orthorhombic Cd2ZnSe2S (Cmc2_1), Vac_{Cd} defect by r2SCAN+rVV10 with HSE06 band edges (remark: further charges may be stable) => unpaired electrons (charge +2) 0.00, unpaired electrons (charge 0) 0.00, unpaired electrons (charge -1) 1, unpaired electrons (charge -2) 0.00
monoclinic Si2Se3S (Cm), F_{Se} defect, site 2a at 0.12 0 0.35 by r2SCAN+rVV10 with HSE06 band edges => unpaired electrons (charge +1) 0.00, unpaired electrons (charge 0) 1, unpaired electrons (charge -1) 0.00
orthorhombic Ca5Al2P6 (Pbam), Si_{P} defect, site 4h at 0.01 0.41 0.5 by r2SCAN with HSE06 band edges => unpaired electrons (charge +1) 0.00, unpaired electrons (charge 0) 1, unpaired electrons (charge -1) 0.00
tetragonal AgCuCdSiTe4 (I-4), Vac_{Te} defect by r2SCAN+rVV10 with HSE06 band edges => unpaired electrons (charge 0) 0.00, unpaired electrons (charge -1) 1, unpaired electrons (charge -2) 0.00
triclinic Ag2VO2(AsO4) (P-1), Va_{As} defect by r2SCAN with HSE06 band edges (remark: further charges may be stable) => unpaired electrons (charge -5) 0.00
orthorhombic MgZnSe2 (Pna2_1), Mg_{i} defect by r2SCAN+rVV10 with HSE06 band edges (remark: further charges may be stable) => unpaired electrons (charge +2) 0.00, unpaired electrons (charge +1) 1
monoclinic Ba2ZnSi2O7 (C2/c), K_{Ba} defect by r2SCAN with HSE06 band edges (remark: further charges may be stable) => unpaired electrons (charge 0) 1, unpaired electrons (charge -1) 0.00
cubic calcium scandate (Fd-3m), Vac_{O} defect by r2SCAN with HSE06 band edges (remark: further charges may be stable) => unpaired electrons (charge +2) 0.00, unpaired electrons (charge +1) 1, unpaired electrons (charge 0) 0.00
diamond cubic silicon (Fd-3m), Ga_{Si} defect by r2SCAN with HSE06 band edges => unpaired electrons (charge 0) 1, unpaired electrons (charge -1) 0.00
Sr2InTaO6 (C2/m), Sr on In's site by r2SCAN with HSE06 band edges => unpaired electrons (charge +1) 0.00, unpaired electrons (charge 0) 1, unpaired electrons (charge -1) 0.00
beta-sodium borohydride (P4_2/nmc), Sr_{Na} defect by r2SCAN with HSE06 band edges => unpaired electrons (charge +1) 0.00, unpaired electrons (charge 0) 1, unpaired electrons (charge -1) 0.00
Ba2Bi2O7 (Imma), Bi vacancy, site 4d at 0.25 0.25 0.75 by r2SCAN with HSE06 band edges (remark: further charges may be stable) => unpaired electrons (charge +3) 0.00, unpaired electrons (charge +2) 3, unpaired electrons (charge +1) 2
orthorhombic Mg8B5N10I (Imma), Vac_{Mg} defect, site 8i at 0.2 0.25 0.03 by r2SCAN with HSE06 band edges => unpaired electrons (charge -1) 1, unpaired electrons (charge -2) 0.00
trigonal Sr3Ga3SbSi2O14 (P321), F_{O} defect, site 2d at 1/3 2/3 0.78 by r2SCAN with HSE06 band edges => unpaired electrons (charge +1) 0.00, unpaired electrons (charge 0) 1, unpaired electrons (charge -1) 0.00
monoclinic tin(II) monofluorophosphate (P2_1/c), In_{Sn} defect by r2SCAN+rVV10 with HSE06 band edges => unpaired electrons (charge +1) 0.00, unpaired electrons (charge 0) 1, unpaired electrons (charge -1) 0.00
delafossite LaCuO2 (R-3m), F_{O} defect by r2SCAN with HSE06 band edges => unpaired electrons (charge +1) 0.00, unpaired electrons (charge 0) 1, unpaired electrons (charge -1) 0.00
triclinic ZnTaO3F (P-1), W_{Ta} defect by r2SCAN with HSE06 band edges => unpaired electrons (charge +1) 0.00, unpaired electrons (charge 0) 1, unpaired electrons (charge -1) 2, unpaired electrons (charge -3) 0.00
Sr4Se3S (R-3m), La on Sr's site, site 6c at 0 0 0.38 by r2SCAN+rVV10 with HSE06 band edges (remark: further charges may be stable) => unpaired electrons (charge +1) 0.00, unpaired electrons (charge 0) 1
rhombohedral MgAl2TiO6 (R3), Be_{Al} defect, site 3a at 0 0 0.21 by r2SCAN with HSE06 band edges => unpaired electrons (charge +2) 1, unpaired electrons (charge +1) 0.00, unpaired electrons (charge 0) 1, unpaired electrons (charge -1) 0.00
monoclinic Ba2Sn3O8 (C2/m), Sb_{Sn} defect, site 2a at 0 0 0 by r2SCAN with HSE06 band edges (remark: further charges may be stable) => unpaired electrons (charge +1) 0.00, unpaired electrons (charge 0) 1
orthorhombic strontium zinc oxide (Pnma), N_{O} defect, site 4c at 0.26 0.25 0.46 by r2SCAN with HSE06 band edges => unpaired electrons (charge +1) 2, unpaired electrons (charge 0) 1, unpaired electrons (charge -1) 0.00
monoclinic Sb4(P2Se6)3 (P2_1/c), Vac_{Sb} defect, site 4e at 0.39 0.21 0.64 by r2SCAN+rVV10 with HSE06 band edges (remark: further charges may be stable) => unpaired electrons (charge +2) 1, unpaired electrons (charge +1) 0.00, unpaired electrons (charge -1) 0.00, unpaired electrons (charge -3) 0.00
LiTa3O8 (C2/c), Cl on O's site, site 8f at 0.15 0.05 0.06 by r2SCAN with HSE06 band edges => unpaired electrons (charge +1) 0.00, unpaired electrons (charge 0) 1, unpaired electrons (charge -1) 0.00
orthorhombic P4ON6 (Pnnm), Cl_{O} defect by r2SCAN with HSE06 band edges => unpaired electrons (charge +1) 0.00, unpaired electrons (charge 0) 1, unpaired electrons (charge -1) 0.00
orthorhombic scandium tantalate (Pnc2), W_{Ta} defect by r2SCAN with HSE06 band edges (remark: further charges may be stable) => unpaired electrons (charge +1) 0.00, unpaired electrons (charge 0) 1, unpaired electrons (charge -1) 2, unpaired electrons (charge -2) 3
ZnGaAlO4 (Imma), Mg on Al's site by r2SCAN with HSE06 band edges (remark: further charges may be stable) => unpaired electrons (charge 0) 1, unpaired electrons (charge -1) 0.00
monoclinic TiGeO4 (P2_1/c), Cr_{Ti} defect by r2SCAN with HSE06 band edges => unpaired electrons (charge +1) 1, unpaired electrons (charge 0) 2, unpaired electrons (charge -1) 3
Y2Mo3O12 (P-421m), Co on Mo's site, site 4e at 0.21 0.71 0.64 by r2SCAN with HSE06 band edges => unpaired electrons (charge +1) 2, unpaired electrons (charge -1) 4, unpaired electrons (charge -2) 5, unpaired electrons (charge -3) 4
15R-SiC (R3m), B on Si's site, site 3a at 0 0 0.53 by r2SCAN with HSE06 band edges (remark: further charges may be stable) => unpaired electrons (charge 0) 1, unpaired electrons (charge -1) 0.00
2H-molybdenum disulfide, Pt_{Mo} defect by r2SCAN+rVV10 with HSE06 band edges => unpaired electrons (charge +1) 1, unpaired electrons (charge -1) 1, unpaired electrons (charge -2) 0.00
monoclinic Ba2SrWO6 (C2/m), W_{Sr} defect by r2SCAN with HSE06 band edges (remark: further charges may be stable) => unpaired electrons (charge +5) 1, unpaired electrons (charge +4) 0.00, unpaired electrons (charge +3) 1
rhombohedral AgBiP2Se6 (R-3), O_{Se} defect, site 18f at 0.0 0.37 0.63 by r2SCAN+rVV10 with HSE06 band edges => unpaired electrons (charge +1) 1, unpaired electrons (charge 0) 0.00, unpaired electrons (charge -2) 0.00